* Co₂Fe₁₃ [C2/m]: DFT-r2SCAN mass density 8.07 g/cm^3, energy above the convex hull of competing phases 7 meV per atom, cohesive energy per atom 4.74 eV atom⁻¹, D(E_F) 0.67 per eV per atom
* InTb₄Se₃ [I4/mmm]: r²SCAN+rVV10 mass density 8.12 g/cm^3, energy above the convex hull of competing phases -5 meV per atom, D(E_F) 0.25 per eV per atom
* pyrochlore Sn₂Dy₂O₇: DFT-HSE06 (remark: 4f levels left out) calculated E_g^dir 4.53 eV, bandgap calculated with spin–orbit coupling (SOC) 4.52 eV
* Ba₈Zn₇MoC₈O₂₄F₁₆ [Pm]: DFT-r2SCAN ΔH_f -2.52 eV atom⁻¹